DFT results

According to derived from HSE06, and from the study of self-trapping (r2SCAN, with the carrier's self-interaction removed), with any spin-orbit correction, Ba4Nb2O9 [P63/m, no. 176] has a calculated bandgap with any SOC correction, minus the depth of the electron polaron level of 3.34 eV.
According to derived from HSE06, and from the study of self-trapping (r2SCAN, with the carrier's self-interaction removed), with any spin-orbit correction, BaSrHfSnO6 [F-43m, no. 216] has a calculated bandgap with any SOC correction, minus the depth of the electron polaron level of 4.03 eV.